DFT results

rev-vdW-DF2 predicts that the band of the antisymmetric Ru-C stretch of CH bonded to two C and Ru (mixed with the skeletal bend at CH bonded to two C and Ru; one mode per cell) at the reacting site before the step O-Ru(C5H5)* + HCOOH → O-Ru(O2CH)* + CpH (earlier: RuCp2 binds at O-H and loses Cp as CpH) on alpha-cristobalite SiO2 (101) surface carrying 4.9 × 10¹⁴ single silanols/cm² (cell area 1.6 nm²) (remark: such values missed their lab check in r2SCAN+rVV10) has an ω_harm of 466 cm-1.